Within r2SCAN+rVV10, Be-doped wurtzite ZnO with Be on 8.33% of cation sites ((0001) film, +3% biaxial strain, one Zn44Be4O48 SQS) (remark: not checked against measurements) is found to have a longitudinal acoustic velocity along c (open circuit) of 6.15 km s⁻¹. Ca-doped wurtzite ZnS with Ca on 4.17% of cation sites (σ = 0, single SQS configuration, Zn46Ca2S48) was studied in r2SCAN+rVV10 (remark: not checked against measurements), where its longitudinal acoustic velocity along c (open circuit) equals 5.82 km s⁻¹. Within LDA, Cd-doped wurtzite ZnS with Cd on 4.17% of cation sites (σ = 0, single SQS configuration, Zn46Cd2S48) (remark: not checked against measurements) is found to have a longitudinal acoustic velocity along c (open circuit) of 6.06 km s⁻¹. Cd-doped wurtzite ZnO with Cd on 8.33% of cation sites ((0001) film, +3% biaxial strain, one Zn44Cd4O48 SQS) was studied in r2SCAN (remark: not checked against measurements), where its longitudinal acoustic velocity along c (open circuit) equals 5.67 km s⁻¹.